At the HSE06 hybrid DFT level, a W_Zr center in monoclinic ZrO₂ (M_tot = 2 μ_B at q = 0, M_tot = 3 μ_B at q = -1) (remark: such values missed their lab check) shows a relaxation energy (charge 0, from the geometry of charge -1) of 1.33 eV, a Huang Rhys factor (charge 0, from the geometry of charge -1) of 36, an effective phonon energy (charge 0, along the 0/-1 configuration coordinate) of 33 meV and an effective phonon energy (charge -1, along the 0/-1 configuration coordinate) of 25 meV.

According to rev-vdW-DF2, scission of CH₂NH₂* into CH₂NH* and H* on Si-terminated MnP-type RhSi(011) (cell axes ordered b < a < c) has a N-H distance in the transition state (breaking bond) of 1.44 Å, a magnitude of the transition state's imaginary frequency (rigid slab) of 1025 cm-1, a net Bader charge on the adsorbate in the transition state of -0.95 e and a zero-point correction to the forward barrier of -0.20 eV.

According to harmonic transition-state theory on r2SCAN+rVV10//rev-vdW-DF2, Mo(NH)F₆* + H* → Mo(NH)F₅* + HF* on the Mo/N-terminated β-Mo₂N(001) surface (remark: the same calculation in rev-vdW-DF2 missed its lab check on barriers; may include the slab's own magnetism; only an estimate, as no saddle converged) has a log10 of the forward rate constant in s⁻¹ (200 °C, per site at unit coverages) of -0.4, a log10 of the forward rate constant in s⁻¹ (300 °C, per site at unit coverages) of 2.1, a log10 of the forward rate constant in s⁻¹ (400 °C, per site at unit coverages) of 3.9 and a log10 of the backward rate constant in s⁻¹ (300 °C, per site at unit coverages) of 2.9.

At the detailed balance with unit sticking on RPBE//rev-vdW-DF2 level, SiHF₃ on Si/Ti-terminated Ti₅Si₃(0001) (remark: the same calculation in rev-vdW-DF2 missed its lab check on binding energies; the program warned about an electronic state) shows a log10 of the desorption rate constant in s⁻¹ (200 °C) of 6.4, a log10 of the desorption rate constant in s⁻¹ (300 °C) of 8.3 and a log10 of the desorption rate constant in s⁻¹ (400 °C) of 9.5.

At the CCSD(T)//ωB97X-D3(BJ) level, the electron-attachment-induced fragmentation of vapor-phase PtBr₂(CO) into PtBr(CO)⁻ and neutral Br (remark: not checked against measurements) shows a thermochemical threshold energy at 0 K of -1.58 eV.

At the ωB97M-V//ωB97X-D3(BJ) level, ReCl⁺ formation from gaseous ReOCl⁺ by neutral loss of O (remark: not checked against measurements; includes a large, rough spin-orbit shift) shows a dissociation energy at 0 K of 5.43 eV.

At the r2SCAN+rVV10 level, polar orthorhombic (Pca21) Hf0.5Zr0.5O2 ((101) film at 0% biaxial strain, one quasi-random Hf16Zr16O64 cell, single domain, axis 1 the long one and 3 along the polarization as counted from fluorite) shows a clamped-ion piezoelectric constant e33 of 0.64 C/m², an internal-strain part of the piezoelectric constant e33 of -2.16 C/m² and a clamped-ion elastic constant C33 of 439 GPa.

According to rev-vdW-DF2, the reaction SiCl2I2* → SiCl2I* + I* on Si-terminated NiSi2(111) (remark: not checked against measurements) has a reaction energy (each species adsorbed separately) of -1.24 eV.